DFT results

| crystal | symmetry | system | method | eQV_zz/h at the ⁷⁵As nucleus [MHz] | electric field gradient asymmetry parameter | site spin magnetisation (Voronoi-cell integration) [electrons] | integrated p spin density inside the atomic PAW sphere [electrons] |
|---|---|---|---|---|---|---|---|
| zinc-blende GaAs | F-43m | W on Ga's site, charge +1, spin 1, about Td symmetry, nucleus: As with 4 Ga at 2.45 to 2.46 Å, 4.72 Å from the atom with the most spin, mean of 12 alike | HSE06 | -4.29 | 0.73 | 0.004 | 0.002 |